Calculated properties

[r2SCAN meta-GGA] Mg3SrSiN4 (No. 88): net magnetic moment μ = 0.00 Bohr magnetons per atom